{"compound": "Pt5Al", "space_group": "C2/m, No. 12", "method": "SevenNet-l3i5 (machine-learned potential)", "remark": "without LO-TO splitting", "highest zone-center phonon [cm⁻¹]": 306}
{"compound": "Zr6Mn7", "space_group": "R-3m, No. 166", "method": "MACE-MPA-0 (machine-learned potential)", "remark": "without LO-TO splitting", "highest zone-center phonon [cm⁻¹]": 236}
{"compound": "Ca2CuFeO3Se", "space_group": "P4/nmm, No. 129", "method": "DFT (r2SCAN)", "remark": "without LO-TO splitting", "highest zone-center phonon [cm⁻¹]": 673}
{"compound": "Hf2RuAl3", "space_group": "P6_3/mmc, No. 194", "method": "SevenNet-0 (machine-learned potential)", "remark": "without LO-TO splitting", "highest zone-center phonon [cm⁻¹]": 466}
{"compound": "Ir5Co", "space_group": "P-62m", "method": "MACE-MPA-0 (machine-learned potential)", "remark": "not the ground state; without LO-TO splitting", "highest zone-center phonon [cm⁻¹]": 201}
{"compound": "Hf5In", "space_group": "P4/mmm, No. 123", "method": "DFT (PBEsol)", "remark": "without LO-TO splitting", "highest zone-center phonon [cm⁻¹]": 149}
{"compound": "Sr2MnTeO6", "space_group": "I4/m, No. 87", "method": "SevenNet-0 (machine-learned potential)", "remark": "not the ground state; without LO-TO splitting", "highest zone-center phonon [cm⁻¹]": 644}
{"compound": "MgY2Sc", "space_group": "P4/mmm, No. 123", "method": "PET-MAD-S 1.6 (machine-learned potential)", "remark": "without LO-TO splitting", "highest zone-center phonon [cm⁻¹]": 214}